formula & functional & remark & result \\
\hline
AlP0.875Sb0.125–Ge0.875Sn0.125 heterointerface, pseudomorphic on Ge(110) & HSE06 + spin-orbit coupling & - & hole barrier from AlP0.875Sb0.125 into Ge0.875Sn0.125 -1.469 eV; calculated band gap of AlP0.875Sb0.125 1.684 eV; calculated band gap of Ge0.875Sn0.125 0.266 eV \\
YScO3–BiAl0.75Y0.25O3 heterointerface, pseudomorphic on SrTiO3(001) & a dielectric-dependent hybrid + spin-orbit coupling & - & hole barrier from YScO3 into BiAl0.75Y0.25O3 -0.907 eV; calculated band gap of YScO3 6.835 eV; calculated band gap of BiAl0.75Y0.25O3 3.207 eV \\
KTaO3–Ba0.5Ca0.5Hf0.5Ti0.5O3 heterointerface, pseudomorphic on Ba0.5Ca0.5Hf0.5Ti0.5O3(001) & a dielectric-dependent hybrid + spin-orbit coupling & - & hole barrier from KTaO3 into Ba0.5Ca0.5Hf0.5Ti0.5O3 0.040 eV; calculated band gap of KTaO3 3.768 eV; calculated band gap of Ba0.5Ca0.5Hf0.5Ti0.5O3 4.558 eV \\
β-Al1.25In0.25Ga0.5O3–β-Al0.75Ga1.25O3 heterointerface, pseudomorphic on β-Ga2O3(−201) & a dielectric-dependent hybrid + spin-orbit coupling & this method failed a lab check: barrier for holes & hole barrier from β-Al1.25In0.25Ga0.5O3 into β-Al0.75Ga1.25O3 -0.022 eV \\
In0.25Ga0.75As0.75Sb0.25–Zn0.5Mg0.5Se heterointerface, pseudomorphic on InP(110) & HSE06 + spin-orbit coupling & - & hole barrier from In0.25Ga0.75As0.75Sb0.25 into Zn0.5Mg0.5Se 1.625 eV; calculated band gap of In0.25Ga0.75As0.75Sb0.25 0.526 eV; calculated band gap of Zn0.5Mg0.5Se 2.693 eV \\
AlAs0.8125P0.1875–Zn0.125Mg0.875S heterointerface, pseudomorphic on ZnS0.125Se0.875(110) & HSE06 + spin-orbit coupling & - & hole barrier from AlAs0.8125P0.1875 into Zn0.125Mg0.875S 2.089 eV; calculated band gap of AlAs0.8125P0.1875 1.968 eV; calculated band gap of Zn0.125Mg0.875S 4.295 eV \\
BaHf0.5Ti0.5O3–PbZrO3 heterointerface, pseudomorphic on BaSnO3(001) & a dielectric-dependent hybrid + spin-orbit coupling & - & hole barrier from BaHf0.5Ti0.5O3 into PbZrO3 -0.805 eV; calculated band gap of BaHf0.5Ti0.5O3 4.133 eV; calculated band gap of PbZrO3 3.521 eV \\
β-Ga2O3/β-Al0.75Ga1.25O3 on β-Al0.75Ga1.25O3(010) & a dielectric-dependent hybrid + spin-orbit coupling & this method failed a lab check: barrier for holes & hole barrier from β-Ga2O3 into β-Al0.75Ga1.25O3 -0.032 eV \\
Ge0.96875Sn0.03125/ZnSe on GaAs(110) & HSE06 + spin-orbit coupling & - & hole barrier from Ge0.96875Sn0.03125 into ZnSe 1.629 eV; calculated band gap of Ge0.96875Sn0.03125 0.579 eV; calculated band gap of ZnSe 2.318 eV \\
In0.625Ga0.375P/Si0.03125Ge0.96875 on GaAs(110) & HSE06 + spin-orbit coupling & - & hole barrier from In0.625Ga0.375P into Si0.03125Ge0.96875 -0.907 eV; calculated band gap of In0.625Ga0.375P 1.761 eV; calculated band gap of Si0.03125Ge0.96875 0.720 eV \\
Ge–In0.25Ga0.75As0.625P0.375 heterointerface, pseudomorphic on Ge(110) & HSE06 + spin-orbit coupling & - & hole barrier from Ge into In0.25Ga0.75As0.625P0.375 0.661 eV; calculated band gap of Ge 0.716 eV; calculated band gap of In0.25Ga0.75As0.625P0.375 1.401 eV \\
NaTa0.25Nb0.75O3–AgTaO3 heterointerface, pseudomorphic on AgTaO3(001) & a dielectric-dependent hybrid + spin-orbit coupling & - & hole barrier from NaTa0.25Nb0.75O3 into AgTaO3 -0.658 eV; calculated band gap of NaTa0.25Nb0.75O3 3.499 eV; calculated band gap of AgTaO3 3.324 eV \\